Calculated properties

| Crystal | Symmetry | Case | Functional | Density of states within about 0.2 eV of the Fermi energy [states/eV per atom] |
|---|---|---|---|---|
| SrCuH$_3$ | Pm$\bar{3}$m | in the unit cell of CuBaH$_3$ | DFT (PBEsol) | 0.059 |